Computed values

PBE predicts that Nb5MoN6 (P-6m2) has a N(E) within ~0.4 eV of E_F of 0.195 states/eV per atom.

HSE06 gives HfZnO3 (R32) (under uniaxial strain of +0.75% in the [0001] direction) a theoretical lowest direct band-gap energy E_dir of 5.422 eV.

GFN1-xTB (tight binding) gives SnSi11 (P3m1) (-0.75% biaxial strain parallel to (0001)) a theoretical bandgap of 0.00 eV.

revPBE gives BaFe2HfO6 (P4/mmm) a N(E) within ~0.2 eV of E_F of 0.598 states/eV per atom and a spin polarisation in the vicinity of the Fermi level of -64.78 %.

MACE-MPA-0 (machine-learned potential) gives PtCu5 (P2/m) a Hill-averaged shear modulus G_H of 54.11 GPa and a Hill Young's modulus E_H of 144.8 GPa.

PBE gives Al4TeSe2S (Cm) a mean first-shell distance ⟨R⟩ for the Al site of 3.301 Å.

MACE-MPA-0 (machine-learned potential) gives WMoO6 (P4/mmm) (at p = 5 GPa) a volume per atom of 14.0 Å3/atom.

SevenNet-l3i5 (machine-learned potential) gives HfSnGe2O8 (I-4) (-0.8% uniaxial strain along [001]) a strain energy per atom of 0.394 meV atom⁻¹ and a uniaxial tensile stress (negative in compression) of -1.482 GPa.

PBEsol gives ThAu (Cmcm) an E_f of -0.62 eV/atom.

PW91 gives corundum-type Ti2O3 (R-3c) (+2% biaxial strain in the (10-10) plane) a strain energy per atom of 8.470 meV atom⁻¹ and a mean in-plane stress σ_∥ (positive = tensile) of 6.356 GPa.

PBEsol gives greenockite (CdS) (under uniaxial strain of -1.2% in the [0001] direction) an a-axis lattice constant of 4.141 Å, a unit-cell parameter c of 6.631 Å, a mass density of 4.872 g cm⁻³, an average nearest-neighbor distance ⟨d_NN⟩ of 2.519 Å, a minimum first-shell distance around S of 2.519 Å and a d_max from S to its first coordination shell of 2.522 Å. In the lab, unstrained CdS (P63mc) shows a = 4.14 Å and a density of 4.82 g/cm³ (300 K).

MACE-MPA-0 (machine-learned potential) predicts that SnSi3C4 (P-43m) (under uniaxial strain of -2.4% in the [111] direction) has a strain energy per atom of 7.455 meV atom⁻¹ and a uniaxial tensile stress (negative in compression) of -8.515 GPa.

PBE predicts that Hf2Ti3N5 (I4/mmm) (remark: doubtful: it includes the strain energy of another functional's geometry) has an E_f of -1.71 eV/atom.

PBEsol gives La2Ni8InGa (P-6m2) an E_f of -0.33 eV/atom.

PBEsol predicts that YRu2Si2 (I4/mmm) (at p = 8 GPa) has a volume per atom of 15.6 Å3/atom.

PBE+D3(BJ) gives tetradymite-type Sb2SeTe2 (-0.8% biaxial strain parallel to (0001)) a lattice strain perpendicular to the (0001) planes of 0.894 %.